With MACE-MPA-0 (machine-learned potential), we obtain for WPd2Ag [P4/mmm] a bulk modulus of 159 GPa.
Calculations on ZrSnPtS6 [Cm] with rev-vdW-DF2 yield a volume of 21.2 Å³ per atom.
With HSE06, we obtain for ε-Ti2N a calculated band gap of 0.00 eV.
Calculations on MnS2 [R-3m] with rVV10 yield an orbital moment of the most magnetic element of 0.002 μB.
With r²SCAN+rVV10, we obtain for the (010) surface of TaNi4Ga [C2/m] (15.5-Å-thick slab) a work function of 4.74 eV.
Calculations on a neutral As-on-I antisite in TeAsI [P21/m] (24-atom cell, from the pure elements) with HSE06+D3(BJ) (remark: doubtful: it includes the strain energy of another functional's geometry) yield a formation energy of 2.76 eV.
Calculations on the (110) surface of ZrPbO4 [I4_1/a] (7.4-Å-thick slab) with SOGGA yield a calculated band gap of 1.09 eV.
With PET-OMat-S (machine-learned potential), we obtain for a neutral missing Cd atom (site 4 of 4) in MgCd2Te3 [P3m1] (pure-element reservoirs, 36-atom supercell) a formation energy of 2.38 eV.
Calculations on the (100) surface of GdIr2Si2 [I4/mmm] (8.1 Å film) with PBEsol (remark: not the ground state) yield a surface energy of 2.27 J/m².
Calculations on Y substituting for Ba (7-fold site) in orthorhombic Ba2SiO4 [Pnma] (1 out of 8) with HSE06 (remark: doubtful: it includes the strain energy of another functional's geometry) yield a substitution energy of 1.71 eV.
With SevenNet-0 (machine-learned potential), we obtain for Mg5Pt6Al [Immm] a lowest optical phonon at the zone centre (negative if imaginary) of 56.60 cm⁻¹.
Calculations on a thin film exposing the (10-10) face of CaAg2In (thickness ≈ 8 Å, indices referred to the ordered cell, Zn substituted for the outermost Ag) with HISS yield a work function of 3.36 eV.
With r2SCAN, we obtain for As substituting for O (next to 1 Mo) in CuMoO4-III (1 out of 16) (remark: not the ground state; doubtful: two programs disagree under PBEsol) a net spin moment of the cell of 1 μB and a largest spin moment on one atom of 0.319 μB.
With MACE-MPA-0 (machine-learned potential), we obtain for RuRh2Co [R-3m] (remark: without LO-TO splitting) a highest zone-center phonon frequency of 237 cm⁻¹.
Calculations on Mn substituting for Ti in TiNb6Ga [Amm2] (1 in 4) with HSE06 yield a substitution energy of 2.16 eV.
Calculations on Hf2IrSi2 [C2/m] with HSEsol yield a density of states within about 0.4 eV of the Fermi level of 0.261 states/eV per atom.
Calculations on the (010) surface of MgMnF4 [C2/c] (10.8 Å film) with r²SCAN+rVV10 yield a net magnetic moment of 0.83 μB per atom.
With r2SCAN, we obtain for scheelite CaWO4 a formation energy of -2.88 eV per atom. In experiments on it, the formation enthalpy is -387 kcal/mol (298 K).
Calculations on Ge substituting for Al (next to 2 Co and 6 Fe) in FeCoAl2 [Pmma] (1 out of 16) with PBEsol yield a largest spin moment on one atom of 0.658 μB.
With PBEsol, we obtain for the (100) surface of IrSn4 [P4/nbm] (6.3-Å-thick slab) a mean distance to the nearest neighbour of 2.735 Å, a distance between the film's outermost nuclei of 4.317 Å and a shortest distance between two atoms of 2.662 Å.
Calculations on a neutral Te-on-Cr antisite defect in PdCr2Te4 [I4_1/amd] (28-atom supercell) with PBEsol+DMFT yield a largest lasting moment of a d shell in the paramagnet of 3.285 μB and a largest instantaneous moment of a d shell of 3.514 μB.
Calculations on As substituting for Te (site 1 of 3) in Cd4Hg4S5Te3 [Pm] (1 out of 6) with r²SCAN+D3(BJ) (remark: doubtful: the moment doesn't fit the electron count, so bands are partly filled on this k-mesh) yield a net spin moment of the cell of 0.667 μB and a largest spin moment on one atom of 0.153 μB.
Calculations on a neutral Pt vacancy (next to 2 Ge and 10 Pt) in Pt7Ge [Fm-3m] (32-atom cell) with r²SCAN+SOC yield a density of states within about 0.4 eV of the Fermi level of 0.866 states/eV per atom.
With r2SCAN, we obtain for the (11-20) surface of NbW4Mo [P3m1] (9.0-Å-thick slab) a mean distance to the nearest neighbour of 2.680 Å, a distance between the film's outermost nuclei of 6.880 Å and a shortest distance between two atoms of 2.661 Å.
Calculations on Ba2ScBiO6 [R-3] with PBEsol yield a formation energy of -2.56 eV per atom.
Calculations on PdAuAg4 [C2/m] with HSE12 yield a calculated band gap of 0.00 eV.
With r2SCAN, we obtain for Y3Ir2Pd [Cmmm] a density of states within about 0.4 eV of the Fermi level of 0.428 states/eV per atom.
With PBEsol, we obtain for the (0001) surface of Fe3As [P6_3/mmc] (4.2-Å-thick slab) a density of states within about 0.2 eV of the Fermi level of 0.749 states/eV per atom, a spin polarisation near the Fermi level of 2.37 % and a largest spin moment on one atom of 2.173 μB.
With r²SCAN+D3(BJ), we obtain for Cu substituting for Ag (site 1 of 3) in Pt3Ag5 [R-3m] (1 out of 20) a substitution energy of 0.06 eV.
Calculations on Ca substituting for Ta in M-YTaO4 [C2/c] (1 in 4) with r2SCAN yield a lattice constant a of 7.264 Å, a lattice constant b of 11.02 Å, a lattice constant c of 5.268 Å, a mean distance from the doped site to its 4 nearest neighbours of 2.272 Å and a change in volume per atom of 3.712 %.
With r²SCAN+SOC, we obtain for the (11-20) surface of Zr2InN [R-3m] (8.1 Å film) a work function of 3.39 eV.
Calculations on Fe2P-type Pd2Ge with r2SCAN yield a formation energy of -0.53 eV per atom.